First-principles data

| crystal | space group | case | method | remark | result |
|---|---|---|---|---|---|
| Ge | - | Be substitutional (BeGe), most stable configuration of each charge state | DFT (r2SCAN) | - | one third of the trace of the isotropic elastic dipole tensor, Tr(P)/3, in the -2 charge state with the Fermi energy at the valence-band edge (positive if the defect expands the lattice) -4.5 eV |
| amorphous Ga-Zn-O with Ga:Zn = 1:1 | - | O atom (bonded to 2 Ga and 1 Zn; 3.46 Å from the defect) at interstitial H (charge -1; as H on metal; nearest metals Ga at 1.5 Å, Zn at 2.1 Å, Ga at 2.7 Å, Zn at 2.9 Å and Ga at 3.1 Å) | LAK on r2SCAN geometries | such values missed their lab check; a learned potential made the glass; usually not the lowest form at this charge; includes a lasting rearrangement of the glass | C_Q (e²qQ/h) of ¹⁷O 5.61 MHz |
| hydroxylated m-HfO<sub>2</sub>(-111) with 2.3 terminal OH, 2.3 bridging OH and 2.3 H<sub>2</sub>O per nm² | - | O atom (bonded to Mo, and to Hf of the surface) of intact adsorbed MoO2Cl2, surface coverage 0.76 nm⁻² | PBEsol ΔSCF on r2SCAN+rVV10 geometries | not checked against measurements; a bond of the surface opens | O 1s core-electron binding energy shift (ΔCEBE) relative to O bound to Mo in an isolated MoO<sub>2</sub>Cl<sub>2</sub> molecule -2.69 eV |
| the reaction Ti(N(CH3)2)2Cl2* + H* → Ti(N(CH3)2)Cl2* + HN(CH3)2* on Si-terminated C49-TiSi2(021) (axes a < c < b) | - | - | optB88-vdW//rev-vdW-DF2 | this method puts whole depositions too far uphill | energy change of the surface reaction, each species adsorbed on its own 0.11 eV |
| amorphous In-Ga-Zn oxide (In:Ga:Zn = 2:1:3) | - | O atom (bonded to 1 In and 2 Zn at 1.89 to 2.14 Å), defect-free, quenched sample 4 | LAK on r2SCAN geometries | such values missed their lab check; a learned potential made the glass | C_Q (e²qQ/h) of ¹⁷O 3.17 MHz |
| nitrogen on the oxygen site near the interface of a-HfO<sub>2</sub> on a-In<sub>3</sub>GaZn<sub>2</sub>O<sub>8</sub> | - | 0.5 angstroms inside the In<sub>3</sub>GaZn<sub>2</sub>O<sub>8</sub> (amorphous) from interface 1 | HISS | one site in one model; a metastable level in HSE06; the same calculation in HSE06 missed its lab check | (+1/0) charge transition level above the a-In<sub>3</sub>GaZn<sub>2</sub>O<sub>8</sub> VBM 1.70 eV |
| amorphous SiO<sub>2</sub> surface carrying 4.1 × 10¹⁴ OH/cm² | - | band of the symmetric Si-O stretch of OH bonded to Si (mixed with the Si-O stretch of OH bonded to Si; bend of OH bonded to Si; one mode per cell) at the reacting site before the step O-H* + SiMe3Cl → O-SiMe3* + HCl, lateral cell size 1.5 nm² | rev-vdW-DF2 | not checked against measurements; one small patch, and a learned potential made the glass | infrared band strength per cell for out-of-plane polarisation 8.4 km/mol |
| RhSi | Pnma | neutral Rh monovacancy (VRh) | PBEsol on r2SCAN geometries | not checked against measurements | formation energy relative to bulk Rh 2.87 eV |
| ZrPtGa | P-62m | - | DFT (r2SCAN) | the lattice has imaginary phonons at 295 K in one or more functionals | a-axis lattice constant 7.1277 Å; lattice constant c 3.6007 Å |
| Pt(CH<sub>3</sub>)<sub>2</sub>(cod) + SiHCl<sub>3</sub> → Pt(SiCl<sub>3</sub>)(CH<sub>3</sub>)(cod) + CH<sub>4</sub> (silylation, gas phase) | - | cod: 1,5-cyclooctadiene | transition-state theory with Eckart tunneling on PBE0-D3(BJ)//ωB97X-D3(BJ) | not checked against measurements | log10(k<sub>∞</sub>/cm³ molecule⁻¹ s⁻¹) at 100 °C -23.4; log10(k<sub>∞</sub>/cm³ molecule⁻¹ s⁻¹) at 200 °C -21.9; log10(k<sub>∞</sub>/cm³ molecule⁻¹ s⁻¹) at 300 °C -20.8; log10(k<sub>∞</sub>/cm³ molecule⁻¹ s⁻¹) at 400 °C -20.1 |
| AlN | - | N-site S (SN), N↑ − N↓ equivalent to 0 μB at q = +1 and 1 μB at q = 0 | DD-r2SCAN | - | offset ΔQ of the potential energy curve minima for charge states +1 and 0 1.88 amu^½ Å; largest atomic displacement between the +1 and 0 charge states 0.21 Å |
| α-Al<sub>2</sub>O<sub>3</sub> | - | Al-site Ge next to O-site N (GeAl–NO), charge +1, spin 1/2, about C1 symmetry, nucleus: Al with 5 O at 1.82 to 2.01 Å and 1 N at 2.10 Å, 2.1 Å from the atom with the most spin | PBEsol on HSE06 geometries | the isotropic part lacks core polarization | ²⁷Al isotropic hyperfine coupling constant 3.05 MHz; b(²⁷Al) = (A<sub>∥</sub> − A<sub>iso</sub>)/2 3.37 MHz |
| amorphous Ga-Zn-O with Ga:Zn = 1:2 | - | O atom (bonded to 1 Ga and 3 Zn; to 1 Ga and 2 Zn without the defect; 2.42 Å from the defect) at an O vacancy (charge +2; the missing O was bonded to 2 Ga and 2 Zn; nearest metals Zn at 2.1 Å, Ga at 2.2 Å, Ga at 2.5 Å, Zn at 2.6 Å and Zn at 3.1 Å) | DFT (r2SCAN) | not checked against measurements; a learned potential made the glass; includes a lasting rearrangement of the glass; without the cell's charged background, about 0.2 eV higher per unit of positive charge; with the core hole its sign may differ | ΔE<sub>B</sub>(O 1s, initial state) with respect to the pristine-film O average 0.42 eV; O 1s binding energy shift without final-state effects, relative to the same atom in the absence of the defect 0.50 eV |
| amorphous In-Zn-O with In:Zn = 5:1 | - | O atom (bonded to 4 In; to 3 In without the defect; 3.23 Å from the defect) at interstitial H (charge -1; as a hydroxyl; nearest metals In at 2.6 Å, In at 3.0 Å, In at 3.0 Å, In at 3.3 Å and In at 3.3 Å) | DFT (r2SCAN) | such values missed their lab check; a learned potential made the glass; the structure isn't a minimum in HSE06; it may ionize in a larger cell; metals trap two of the electrons, and in HSE06 such forms are almost never as stable as charge +1; includes a lasting rearrangement of the glass | C_Q (e²qQ/h) of ¹⁷O -3.22 MHz; EFG asymmetry parameter η 0.78 |
| a 5-atom Mg cluster on Si(100)-(2×1), with one H on each dimer atom | - | lowest form found, unreacted with the surface | rev-vdW-DF2 | the same calculation in r2SCAN+rVV10 missed its lab check; a larger cell may hold a lower, longer shape; rests on an intact structure that is metastable against reacting with the surface | energy per metal atom referenced to the bulk phase of the metal 0.96 eV; per-atom atomization energy of the supported cluster, to free atoms and the bare surface 0.41 eV; energy to split into supported clusters of 3 and 2 atoms 0.19 eV |
| bare β-Si<sub>3</sub>N<sub>4</sub> (0001) surface | - | C atom (in C11H22HfN3; bonded to 2 C and Hf, and to Si of the surface) of reacted HfCp(NMe2)3 (split into C11H22HfN3 (on N and Si) and H (on N)), surface coverage 0.67 nm⁻² | PBEsol ΔSCF on r2SCAN+rVV10 geometries | its lab check passed, but had no case like this; the surface is metastable, as it has a lower form; other products may be lower | C 1s BE (vs. E<sub>vac</sub> of the adsorbate-free surface, one-point calibration to experiment) 289.83 eV |
| rutile TiO<sub>2</sub> with 2 Ga_Ti and 1 V_O per 8-f.u. cell | - | lowest-energy config. found, (110) film strained to match RuO<sub>2</sub>, s.g. P1, ideal rutile axes a ≤ b | DFT (PBEsol) | not checked against measurements; for one orientation of the dopants; the film keeps a shear from its dopants' order | cell parameter a 4.496 Å; length of lattice vector b 4.507 Å; lattice constant c 3.094 Å |
| the product complex of the gas-phase abstraction MoCl4 + SiCl3 → MoCl3 + SiCl4 | - | quartet | r2SCAN-D4//ωB97X-D3(BJ) | not checked against measurements | relative enthalpy ΔH at 298 K (isolated reactants taken as zero) -101.1 kJ/mol |
| In-Ga-Zn oxide (amorphous, 2:1:2 metal atomic ratio) | - | In atom (bonded to 6 O; 2.80 Å from the defect) at interstitial H (charge -1; as a hydroxyl; nearest metals In at 2.6 Å, In at 2.7 Å, Ga at 2.7 Å, In at 2.8 Å and In at 3.0 Å) | LAK on r2SCAN geometries | such values missed their lab check, which had only other elements; a learned potential made the glass; it may ionize in a larger cell; metals trap two of the electrons, and in HSE06 such forms are almost never as stable as charge +1; includes a lasting rearrangement of the glass | ¹¹⁵In nuclear quadrupole coupling constant (C_Q) -312 MHz |
| elementary step Al(N(CH<sub>3</sub>)<sub>2</sub>)(C5H5)* -> Al(N(CH<sub>3</sub>)<sub>2</sub>)* + C5H5* over Al-terminated NiAl(100) | - | - | rev-vdW-DF2 | this method puts whole depositions too far uphill; an adsorbate's ring lies on the surface, and has nearly left its metal | energy change of the surface reaction, each species adsorbed on its own -0.37 eV |
| a-Si<sub>2</sub>N<sub>2</sub>O (1.7 NH<sub>2</sub> nm⁻², 3.4 OH nm⁻², 3.4 NH nm⁻²) | - | etch step (*NH)(*O)SiF2 + HF(g) + HF(g) → (*NH)SiF3 + *OH + HF(g) (HF breaking the Si-O back bond, with a second HF as the proton's relay; once the site has reacted with 1 HF), the Si atom with initial neighbours F 1.58 Å, F 1.60 Å, O 1.62 Å, N 1.68 Å, cleaving its 1.62 Å bond, 1.18 nm² slab cell | rev-vdW-DF2//r2SCAN+rVV10 | not checked against measurements; a better way to the gas may need less; its edge-sharing tetrahedra may be unusually reactive; one patch of a glass that a learned potential made; one site of one small amorphous model; the surface is metastable, as it has a lower form | energy required to desorb the volatile reaction product 0.65 eV |
| reaction Ir(EtCp)(chd)* → Ir(EtCp)* + chd* on Ir(211) precovered with 5.5 H per nm² | - | 1.82 nm² cell, chd: 1,3-cyclohexadiene | optB88-vdW//rev-vdW-DF2 | the same calculation in rev-vdW-DF2 missed its lab check on clean surfaces' barriers; an adsorbate's ring lies on the surface, and has nearly left its metal; DFT didn't follow the whole path; the saddle is mainly another motion than the bond's breaking | activation barrier relative to the adsorbed reactant 1.48 eV |
| crystalline silicon (Fd-3m) doped to 1.5×10²¹ cm⁻³ with substitutional beryllium (3.12 atomic percent) | - | neutral dopants in a periodic supercell, undoped r2SCAN lattice parameters, without SOC | DFT (r2SCAN) | the same calculation in HSE06 missed its lab check | calculated Δ(E<sub>C</sub> − E<sub>V</sub>) on doping for the host-like band edges -0.142 eV |
| polar orthorhombic (Pca21) Hf<sub>0.5</sub>Zr<sub>0.5</sub>O<sub>2</sub> with Sn on 6.25% of the cation sites | - | (001)-oriented film at -2% epitaxial strain, biaxial, one Hf<sub>15</sub>Zr<sub>15</sub>Sn<sub>2</sub>O<sub>64</sub> special quasirandom structure, uniform switching through the Pbcm phase, oxygen ions passing through the cation planes | r2SCAN+rVV10 | - | mean distance moved by the anions relative to the cations 0.684 Å; average dynamical charge per anion along the switching path -1.98 e |
| GaP | - | P-site O next to Ga-site Zn (OP–ZnGa), charge 0, atom: Zn with 3 P at 2.29 Å, part of the defect | HSE06 ΔSCF on r2SCAN geometries | such values missed their lab check, which had only other elements; one k-point can split like atoms by about 0.3 eV | Zn 2p binding energy minus that of zinc substituting for gallium in charge state -1 0.95 eV |
| amorphous Ga-Zn oxide (Ga:Zn = 5:1) | - | O atom (of a hydroxyl; neighbours Ga at 1.83 Å (which has 4 O), Ga at 2.06 Å (5 O); H at 0.973 Å; 0.97 Å from the defect) at interstitial H (charge +1; as a hydroxyl; nearest metals Ga at 2.4 Å, Zn at 2.6 Å, Ga at 2.6 Å, Zn at 3.1 Å and Ga at 3.1 Å) | LAK on r2SCAN geometries | such values missed their lab check; a learned potential made the glass; includes a lasting rearrangement of the glass; the sign means little, as η is near 1 | C_Q (e²qQ/h) of ¹⁷O -6.69 MHz; EFG asymmetry parameter η 0.94 |
| interstitial Co in amorphous LaAlO<sub>3</sub> | - | electron chemical potential at midgap | DFT (r2SCAN) | not checked against measurements; a learned potential made the glass | minimum-energy charge state q 2 e |
| migration of Al along a Σ3 [1-10](112) symmetric tilt grain boundary in fcc-Cu | - | - | RPBE | the same calculation in r2SCAN missed its lab check | diffusion activation energy along [1-10], including any defect formation 1.08 eV; diffusion activation energy along [11-1], including any defect formation 1.30 eV; activation energy in the easiest direction minus the bulk value -0.55 eV; ΔQ + E<sub>seg</sub> for the direction of lowest activation energy, with ΔQ = Q<sub>gb</sub> − Q<sub>bulk</sub> -0.60 eV |
| H_i in a-In<sub>2</sub>O<sub>3</sub> | - | averaged over sites | r2SCAN + transition-state theory | a learned potential made the glass; not checked against measurements; leaves out hops that are too fast for the theory, which lowers the mean | common logarithm of the proton jump frequency in s⁻¹ from one O to another over the lowest barrier, charge state +1, at 400 °C 9.4 |
| reaction Ru(chd)(CO)3* → Ru(CO)3* + chd* on Al-terminated RuAl(100) precovered with 16.1 H per nm² | - | 1.61 nm² cell, chd: 1,3-cyclohexadiene | harmonic transition-state theory on rev-vdW-DF2 | this method missed its lab check on clean surfaces' barriers; a lower path may have been missed; only an estimate, as no saddle converged; may be too fast, as any rise to the separated fragments isn't counted | log10 k<sub>f</sub>(200 °C) in s⁻¹ 1.1; log10 k<sub>f</sub>(300 °C) in s⁻¹ 3.4; log10 k<sub>f</sub>(400 °C) in s⁻¹ 5.1; log10(reaction probability per collision from the gas) at 300 °C, site blocking by the layer ignored 0.0 |
| the gas-phase protolysis Ti(OH)I3 + H2O → Ti(OH)2I2 + HI | - | - | r2SCAN-D4//ωB97X-D3(BJ) | the same calculation in ωB97M-V missed its lab check on transition metals' reaction enthalpies; a structure keeps a stray imaginary mode | ΔH<sub>rxn</sub> at 298 K 1.6 kJ/mol |
| clean Mo(110) | - | band of the torsion of CH3 bonded to three Mo (mixed with the rock of CH3 bonded to three Mo; one mode per cell) at the reacting site before the step Me* + H* → CH4 (earlier: CH4 dissociates at a bond to H), lateral cell size 1.1 nm² | r2SCAN+rVV10 | not checked against measurements | infrared band strength per cell for out-of-plane polarisation 0.0 km/mol |